hydroxylated m-HfO2(-111) with terminal and bridging OH coverages of 2.3 and 2.3 nm⁻², N atom (in C8H20HfN2; bonded to 2 C and Hf) of the adsorbed product of the step O-H* + O-Hf(NEt2)3* → (O)2Hf(NEt2)2* + HNEt2 (earlier: Hf(NEt2)4 binds at O-H and loses NEt2 as HNEt2), 0.76 nm⁻² coverage by r2SCAN on r2SCAN+rVV10 geometries (remark: the product may have lower forms) -> Bader atomic charge q(N) in the electronic ground state -1.29 e, Bader charge on core-ionised N, counting the hole's positive charge -1.19 e, increase in the adsorbate's Bader electron population with the core hole (an overestimate of the charge transfer) 0.21
zincblende SiGe, interstitial Ge, atomically ordered alloy, net magnetization 0 μB/cell (q = +2), 1 μB/cell (q = +1) by HISS (remark: one charge is never the lowest (negative U); such values missed their lab check) -> photoluminescence linewidth at 0 K for recombination of a conduction-band electron with the defect in charge state +2 0.09 eV, PL band width W(0 K) for hole capture by the +1 state 0.11 eV